Calculated properties

Compound	Symmetry	Functional	Result
CsBeI3	C2/m, monoclinic	r2SCAN+rVV10	shear elastic modulus 6.4 GPa; E-modulus 16.3 GPa; transverse contraction ratio 0.28; crystallographic density Dx 4.39 g cm⁻³; inverse volume compressibility 11.8 GPa; elastic anisotropy index Aᵁ 0.69
Zr2MoGe6	C222, orthorhombic	r²SCAN	size of the Mo NMR quadrupolar coupling CQ 1.91 MHz; highest pure quadrupole resonance frequency of molybdenum 0.560 MHz
ScHf2Rh5	Pbam, orthorhombic	r²SCAN	density of states at the Fermi level with spin-orbit coupling 0.63 per eV per atom; cohesion energy calculated with SO coupling 6.21 eV/atom
Hf2CoCuSn2	P3m1, trigonal	r²SCAN	formation enthalpy -0.36 eV/atom
Cu2AuF8	P-1, triclinic	r2SCAN+U+rVV10	calculated band gap 0.00 eV
WMoSe3S	P3m1, trigonal	r2SCAN+rVV10	Pugh ratio (K/G) 1.41; vl 3.69 km/s; speed of sound (transverse waves) 2.23 km/s; average elastic wave velocity vm 2.47 km/s; T_Debye 271 K; κ_min 0.62 W/m-K
Pd7As2Se2	C2/m, monoclinic	r²SCAN	number of electrons in occupied 4d states per Pd atom 9.2; DOS-weighted average of E − EF over occupied Pd 4d states -3.03 eV; number of electrons in occupied 4s states per As atom 1.7; DOS-weighted average of E − EF over occupied As 4s states -11.75 eV; number of electrons in occupied 4p states per As atom 3.3; DOS-weighted average of E − EF over occupied As 4p states -4.51 eV
CsNa2Pu2Br7	I4/mmm, tetragonal	r2SCAN+rVV10	magnetic moment 1.00 μ_B/atom
K2Be3Mn2F12	P213	r2SCAN+U	Nv at 300 K 1.1e+21 cm⁻³; valence-band separation Ev1 − Ev2 within the VBM spin channel 0.00 eV; depth of the opposite-spin valence-band top below the VBM 0.15 eV
Ba2RhBi6	P-3m1, trigonal	r2SCAN+rVV10	formation enthalpy -0.55 eV/atom
Cs2Bi2Al2O7	P-3m1, trigonal	r2SCAN shifted to the HSE06 gap	long-wavelength limit of the optical refractive index n∞ 1.80; optical permittivity ε_opt 3.26; n(589 nm) 1.84; long-wavelength birefringence 0.043; refractive-index anisotropy at 589 nm 0.051; νd 28
Ba3Nb2VO9	P-3m1, trigonal	r2SCAN+U	shear elastic modulus 95.7 GPa; E-modulus 236 GPa; transverse contraction ratio 0.23; crystallographic density Dx 6.42 g cm⁻³; inverse volume compressibility 146 GPa; elastic anisotropy index Aᵁ 0.00
Li3Ag3CuF8	C2/m, monoclinic	r²SCAN	electron effective mass at 3° from the a axis 12 m₀; electron effective mass along b 26 m₀; effective mass of electrons at an angle of 3° to the normal of the ab plane 40 m₀
TlLa(SeO3)2	C2/c	r²SCAN	calculated minimum direct band gap with spin-orbit coupling 4.02 eV
RbNa2BiF6	R3	r2SCAN shifted to the HSE06 gap	long-wavelength limit of the optical refractive index n∞ 1.52; optical permittivity ε_opt 2.32; n(589 nm) 1.54; long-wavelength birefringence 0.020; refractive-index anisotropy at 589 nm 0.022; νd 47
Y8PtAs3Se4	R-3m, rhombohedral	r²SCAN	number of electrons in occupied 4d states per Y atom 2.0; number of electrons in occupied 5d states per Pt atom 9.0; DOS-weighted average of E − EF over occupied Pt 5d states -3.68 eV; number of electrons in occupied 4s states per As atom 1.5; DOS-weighted average of E − EF over occupied As 4s states -11.28 eV; number of electrons in occupied 4p states per As atom 4.0
Ca3Pd4Sn4	I-43m, cubic	r²SCAN	principal component of the electric field gradient at the calcium site -4.11 ×10²¹ V/m²; EFG asymmetry parameter η at the Ca site 0.00; size of the Ca NMR quadrupolar coupling CQ 4.05 MHz; highest pure quadrupole resonance frequency of calcium 0.868 MHz; principal component of the electric field gradient at the palladium site -1.82 ×10²¹ V/m²; EFG asymmetry parameter η at the Pd site 0.00
Ba2Pt4CuGa3	P-4m2, tetragonal	r²SCAN	CIELAB lightness L* 77; CIE a* 1; b* 7; chroma C* 7
Mo3ReBe8	P3m1	r²SCAN	CIELAB lightness L* 81; CIE a* 1; b* 1; chroma C* 1
Y2CoRhGa	Imm2	r²SCAN	average QTAIM charge of Y 1.57 e; average QTAIM charge of Co -0.93 e; average QTAIM charge of Rh -1.61 e; average QTAIM charge of Ga -0.59 e
Ni12SnB5	Immm, orthorhombic	r²SCAN	formation enthalpy -0.19 eV/atom
PdVSe5	Cmcm, orthorhombic	r2SCAN+rVV10	Pd 4d partial density of states at the Fermi level per eV per Pd atom 0.16; V 3d partial density of states at the Fermi level per eV per V atom 0.26; Se 4p partial density of states at the Fermi level per eV per Se atom 0.23
Ni2ZnSn	Fm-3m	r²SCAN	reflectance trough wavelength 640 nm; reflectance at the local minimum of the reflection spectrum 35 %
Na2TcBr6	P21/c, monoclinic	r2SCAN+rVV10	E_hull 0.0 meV per atom; cohesive energy per atom 3.11 eV/atom; crystallographic density Dx 4.24 g cm⁻³